Calculated properties

crystal, space group, system, theory, remark, BSE absorption cross-section at the first O K-edge peak [Mb]
Cs1 O3 V1, Pbcm, "element: O, site: O3", the Bethe-Salpeter equation for an X-ray absorption spectrum (on r²SCAN's bands), at one of O's 3 sites, 2.96